r²SCAN+SOC gives Sc12Co5Te (space group Immm, no. 71) a magnetic anisotropy constant of 0.0005 MJ/m³ and a magnetic anisotropy energy of 0.0012 meV per magnetic atom.
r²SCAN+SOC predicts that MnNi12Cu3 (space group P4/mmm, no. 123) has a magnetic anisotropy constant of -0.19 MJ/m³.
r²SCAN+SOC gives Ba2ZrTcO6 (space group Fm-3m, no. 225) a magnetic anisotropy constant of 0.11 MJ/m³ and a magnetic anisotropy energy of 0.099 meV per magnetic atom.
r²SCAN+SOC gives YMn2Al2C (space group P4/mmm, no. 123) a magnetic anisotropy constant of -0.027 MJ/m³ and a magnetic anisotropy energy of -0.0078 meV per magnetic atom.
r²SCAN+SOC gives Rb2CuFeCl6 (space group Fm-3m, no. 225) a magnetic anisotropy constant of -0.031 MJ/m³ and a magnetic anisotropy energy of -0.046 meV per magnetic atom.
r²SCAN+SOC predicts that PuNi3-type ThFe3 has a magnetic anisotropy constant of 0.40 MJ/m³ and a magnetic anisotropy energy of 0.054 meV per magnetic atom.
r²SCAN+SOC predicts that MoMn5Co6 (space group Immm, no. 71) has a magnetic anisotropy constant of 0.11 MJ/m³, a magnetic anisotropy energy of 0.0089 meV per magnetic atom, a magnetic anisotropy field of 0.15 T, a magnetic hardness parameter of 0.20 and a bound on the energy product of 200 kJ/m³.
r²SCAN+SOC gives ScCoNi2Ga4 (space group R-3m, no. 166) a magnetic anisotropy constant of -0.019 MJ/m³ and a magnetic anisotropy energy of -0.013 meV per magnetic atom.
r²SCAN+SOC predicts that Mn8Co2C (space group Pmmm, no. 47) has a magnetic anisotropy constant of 0.53 MJ/m³ and a magnetic anisotropy energy of 0.044 meV per magnetic atom.
r²SCAN+SOC predicts that FeCoNi6 (space group P4/mmm, no. 123) has a magnetic anisotropy constant of -0.48 MJ/m³ and a magnetic anisotropy energy of -0.032 meV per magnetic atom.
r²SCAN+SOC predicts that Co6ZnAs4 (space group P-6m2, no. 187) has a magnetic anisotropy constant of 0.34 MJ/m³, a magnetic anisotropy energy of 0.098 meV per magnetic atom, a magnetic anisotropy field of 3.7 T, a magnetic hardness parameter of 2.82 and a bound on the energy product of 11 kJ/m³.
r²SCAN+SOC gives Na6VH8 (space group Fm-3m, no. 225) a magnetic anisotropy constant of -0.0052 MJ/m³ and a magnetic anisotropy energy of -0.0065 meV per magnetic atom.
r²SCAN+SOC predicts that Ni (space group R-3m, no. 166) has a magnetic anisotropy constant of -0.22 MJ/m³ and a magnetic anisotropy energy of -0.015 meV per magnetic atom. Measurements on Ni (Fm-3m) find a magnetic anisotropy constant of -0.0045 MJ/m³ (298 K).
r²SCAN+SOC gives Fe2Ni (space group Pnma) a magnetic anisotropy constant of 0.38 MJ/m³, a magnetic anisotropy energy of 0.027 meV per magnetic atom, a magnetic anisotropy field of 0.44 T, a magnetic hardness parameter of 0.32 and a bound on the energy product of 599 kJ/m³.
r²SCAN+SOC gives ZnInCrSe4 (space group Imma, no. 74) a magnetic anisotropy constant of 0.014 MJ/m³ and a magnetic anisotropy energy of 0.014 meV per magnetic atom.
r²SCAN+SOC predicts that Ba2InOsO6 (space group Fm-3m, no. 225) has a magnetic anisotropy constant of 1.18 MJ/m³ and a magnetic anisotropy energy of 1.0 meV per magnetic atom.
r²SCAN+SOC predicts that MnTiS4 (space group P2/m) has a magnetic anisotropy constant of 0.022 MJ/m³ and a magnetic anisotropy energy of 0.015 meV per magnetic atom.
r²SCAN+SOC predicts that LaCo2SbAs (space group P4/nmm, no. 129) has a magnetic anisotropy constant of 0.30 MJ/m³ and a magnetic anisotropy energy of 0.17 meV per magnetic atom.
r²SCAN+SOC predicts that NiTiVS4 (space group Imma, no. 74) has a magnetic anisotropy constant of 0.12 MJ/m³ and a magnetic anisotropy energy of 0.045 meV per magnetic atom.
r²SCAN+SOC gives MgFe2 (space group P63/mmc, no. 194) a magnetic anisotropy constant of 0.011 MJ/m³ and a magnetic anisotropy energy of 0.0015 meV per magnetic atom.
r²SCAN+SOC predicts that ScFe2NiC (space group P4/mmm) has a magnetic anisotropy constant of -0.17 MJ/m³ and a magnetic anisotropy energy of -0.031 meV per magnetic atom.
r²SCAN+SOC gives V2FePt8 (space group C2/m, no. 12) a magnetic anisotropy constant of 1.37 MJ/m³ and a magnetic anisotropy energy of 0.46 meV per magnetic atom.
r²SCAN+SOC predicts that Mn2FeSnN (space group P4/mmm, no. 123) has a magnetic anisotropy constant of 0.31 MJ/m³, a magnetic anisotropy energy of 0.042 meV per magnetic atom, a magnetic anisotropy field of 1.7 T, a magnetic hardness parameter of 1.34 and a bound on the energy product of 43 kJ/m³.
r²SCAN+SOC predicts that CaGd4ON4 (space group I4/m, no. 87) has a magnetic anisotropy constant of 0.074 MJ/m³ and a magnetic anisotropy energy of 0.018 meV per magnetic atom.